ordered W$_{0.5}$Mo$_{0.5}$ (space group P4/nmm, no. 129), neutral tungsten vacancy (site 1 of 2), 32 atoms/cell by DFT-HSE06 -> electronic DOS in a window of about ±0.4 eV centered on the Fermi energy 0.406 states/eV per atom
AgCu2SbTe4 (space group I-42m) by DFT-PBEsol -> electronic DOS in a window of about ±0.4 eV centered on the Fermi energy 0.362 states/eV per atom
americium oxybromide (space group P4/nmm, no. 129), neutral americium vacancy, 24 atoms/cell by LDA+U (remark: doubtful) -> electronic DOS in a window of about ±0.4 eV centered on the Fermi energy 0.652 states/eV per atom, DOS spin polarization near E$_{F}$ 92.02 %
AgCu3 (space group C2/m) by WC -> electronic DOS in a window of about ±0.4 eV centered on the Fermi energy 0.297 states/eV per atom